DFT results

1. SnNbF6 [C2/m]: r2SCAN meta-GGA first-order pressure coefficient of the electronic gap 219 meV/GPa, calculated V(dE_g/dV) -0.89 eV, calculated slope of the minimum direct gap vs. ln(V/V0) -0.65 eV, slope of ln(magnetic moment) vs. ln(volume) 0.01, modulus of hydrostatic compression 4.1 GPa
2. trigonal Ta3CrAl2C2 (tantalum chromium aluminum carbide) [P3m1]: r2SCAN meta-GGA Ta 5d projected DOS at the Fermi level (states/eV per Ta atom) 0.51, Cr 3d projected DOS at the Fermi level (states/eV per Cr atom) 0.67, Al 3p projected DOS at the Fermi level (states/eV per Al atom) 0.12, C 2p projected DOS at the Fermi level (states/eV per C atom) 0.063